Crystal  Symmetry  Functional  Specific surface energy [J m-2]
(102)-oriented BeInAl$_2$SiN$_5$ surface  No. 9  DFT (r2SCAN)  2.22
(100)-oriented Ti$_3$CrCo$_4$Si$_4$ surface  No. 6  DFT-PBEsol  2.71